{"formula": "α-cristobalite SiO2(101) with 4.9 single silanols per nm²", "case": "band of the Hf-O stretch of OH bonded to Hf (mixed with the motion of the slab's own bonds; the highest in wavenumber of 3 such; one mode per cell) at the reacting site before the step Hf-O-H* + ZrCl4 → Hf-O-ZrCl3* + HCl (earlier: HfCl4 binds at O-H and loses Cl as HCl, then H2O replaces the grafted group's Cl with OH, releasing HCl (three times)), 1.6 nm² cell", "xc": "r2SCAN+rVV10", "remark": "less sure, as it couples to atoms that were held", "weight of the assigned motion in the band [%]": 65}
{"formula": "Ge(100)-(2×1), with one OH and one H on each dimer, and every OH on the same side of the row", "case": "band of the bend of OH bonded to Ge (mixed with the rock of CH3 bonded to C; the higher in wavenumber of 2 such; one mode per cell) at the reacting site after the step O-H* + Hf(NEtMe)4 → O-Hf(NEtMe)3* + HNEtMe, 1.3 nm² cell", "xc": "r2SCAN+rVV10", "remark": "the product may have lower forms", "weight of the assigned motion in the band [%]": 56}
{"formula": "H-capped (001) face of silicon with 2×1 periodicity", "case": "band of the wag of BH2 bonded to two Si (mixed with the antisymmetric Si-B stretch of BH2 bonded to two Si; bend of SiH bonded to B and two Si; one mode per cell) at the reacting site after the step BH3(g) + H* → BH2* + H2(g) (at a surface Si atom), supercell cross-section 2.4 nm²", "xc": "r2SCAN+rVV10", "remark": "the product may have lower forms", "weight of the assigned motion in the band [%]": 53}
{"formula": "NH2/NH-terminated β-Si3N4(0001) (6.0 NH2 nm⁻², 6.0 NH nm⁻²)", "case": "band of the rock of CH3 bonded to Si (the highest in wavenumber of 3 such; 3 modes per cell) at the reacting site after the step N-H* + SiMe3Cl → N-SiMe3* + HCl, supercell cross-section 1.5 nm²", "xc": "r2SCAN+rVV10", "remark": "the product may have lower forms", "weight of the assigned motion in the band [%]": 69}
{"formula": "hydroxylated m-HfO2(-111) surface (OH coverage: 2.3 nm⁻² terminal, 2.3 nm⁻² bridging)", "case": "band of the antisymmetric Hf-O stretch of O bonded to three Hf (mixed with the antisymmetric Hf-O stretch of O bonded to two Hf; skeletal bend at Hf bonded to seven O; one mode per cell) at the reacting site before the step (O)2HfCl2* + H2O → (O)2HfCl(OH)* + HCl (earlier: HfCl4 binds at O-H and loses Cl as HCl, then the grafted group loses Cl as HCl to another O-H), supercell cross-section 1.3 nm²", "xc": "r2SCAN+rVV10", "remark": "less sure, as it couples to atoms that were held", "weight of the assigned motion in the band [%]": 46}
{"formula": "hydroxylated wurtzite ZnO(0001), with 5.6 bridging OH per nm²", "case": "band of the bend of OH bonded to three Zn (mixed with the bend of OH bonded to Mo and Zn; the lower in wavenumber of 2 such; one mode per cell) at the reacting site after the step O-H* + MoO2Cl2 → O-MoO2Cl* + HCl, 1.1 nm² cell", "xc": "r2SCAN+rVV10", "remark": "the slab has an unscreened polarization field; the product may have lower forms", "weight of the assigned motion in the band [%]": 56}
{"formula": "NH2/H-terminated AlN(10-10) (one NH2 on each surface Al, one H on each surface N)", "case": "band of the scissor of CH2 bonded to C and N (mixed with the antisymmetric deformation of CH3 bonded to C; antisymmetric deformation of CH3 bonded to N; 3 modes per cell) at the reacting site after the step N-H* + Hf(NEtMe)4 → N-Hf(NEtMe)3* + HNEtMe, supercell cross-section 0.9 nm²", "xc": "r2SCAN+rVV10", "remark": "noisy force constants; the product may have lower forms", "weight of the assigned motion in the band [%]": 39}
{"formula": "Si0.5Ge0.5(100)-(2×1) at 1 ML H coverage (one H on each dimer atom)", "case": "band of the umbrella of CH3 bonded to N (mixed with the antisymmetric deformation of CH3 bonded to N; 7 modes per cell) at the reacting site after the step Si-H* + Hf(NMe2)4 → Si-Hf(NMe2)3* + HNMe2, supercell cross-section 1.2 nm²", "xc": "r2SCAN+rVV10", "remark": "one random arrangement of the alloy; the product may have lower forms", "weight of the assigned motion in the band [%]": 80}
{"formula": "bare (111)-oriented Cu", "case": "band of the bend of NH bonded to C and two Cu (mixed with the skeletal bend at CH bonded to two C; skeletal bend at C bonded to two C and N; the 4th highest in wavenumber of 4 such; one mode per cell) at the reacting site after the step aniline → NHPh* + H* (aniline dissociates at a bond to H), supercell cross-section 0.9 nm²", "xc": "r2SCAN+rVV10", "remark": "the product may have lower forms", "weight of the assigned motion in the band [%]": 27}
{"formula": "a-Al2O3 with 7.2 surface OH sites per nm²", "case": "band of the bend of OH bonded to Al (one mode per cell) at the reacting site before the step O-H* + SiMe3(NMe2) → O-SiMe3* + HNMe2, supercell cross-section 1.1 nm²", "xc": "r2SCAN+rVV10", "remark": "one small patch, and a learned potential made the glass", "weight of the assigned motion in the band [%]": 73}